orthorhombic HfO2 (No. 29), gadolinium at the hafnium position
functional: DD-RSH-CAM
nearest-neighbor Gd-O distance (charge state +1): 2.13 Å
Gd off-site displacement, q = +1: 0.25 Å
nearest-neighbor Gd-O distance (charge state -1): 2.17 Å
Gd off-site displacement, q = -1: 0.07 Å

ZrO2 (Pca21), Gd on Zr's site
functional: r2SCAN meta-GGA
nearest-neighbor Gd-O distance (charge state 0): 2.17 Å
Gd off-site displacement, q = 0: 0.05 Å

anatase TiO2 (No. 141), gadolinium at the titanium position
functional: HSE06 hybrid DFT
remark: this charge state isn't settled
nearest-neighbor Gd-O distance (charge state -1): 2.15 Å
Gd off-site displacement, q = -1: 0.00 Å

A-La2O3, gadolinium at the lanthanum position
functional: r2SCAN meta-GGA
nearest-neighbor Gd-O distance (charge state +2): 2.21 Å
Gd off-site displacement, q = +2: 0.32 Å

orthorhombic ordered Hf0.5Zr0.5O2 (No. 65), gadolinium at the zirconium position
functional: r2SCAN meta-GGA
nearest-neighbor Gd-O distance (charge state 0): 2.20 Å
Gd off-site displacement, q = 0: 0.14 Å

rhombohedral YOF (No. 166), gadolinium at the yttrium position
functional: DD-RSH-CAM
remark: this charge state isn't settled
nearest-neighbor Gd-O distance (charge state -1): 2.31 Å
Gd off-site displacement, q = -1: 0.06 Å
nearest-neighbor Gd-O distance (charge state -2): 2.30 Å
Gd off-site displacement, q = -2: 0.13 Å

tetragonal Zn2SnO4 (No. 91), gadolinium at the zinc position, on the 4c site with 4 O neighbours at a mean 1.99 Å
functional: HSE06 hybrid DFT
nearest-neighbor Gd-O distance (charge state +1): 2.13 Å
Gd off-site displacement, q = +1: 0.02 Å

α-Al2O3 (No. 167), gadolinium at the aluminum position
functional: DD-RSH-CAM
nearest-neighbor Gd-O distance (charge state +2): 2.10 Å
Gd off-site displacement, q = +2: 0.45 Å
nearest-neighbor Gd-O distance (charge state +1): 2.09 Å
Gd off-site displacement, q = +1: 0.44 Å
nearest-neighbor Gd-O distance (charge state 0): 2.07 Å
Gd off-site displacement, q = 0: 0.41 Å

rhombohedral ZnInGaO4 (No. 160), gadolinium at the zinc position
functional: DD-RSH-CAM
nearest-neighbor Gd-O distance (charge state +1): 2.15 Å
Gd off-site displacement, q = +1: 0.03 Å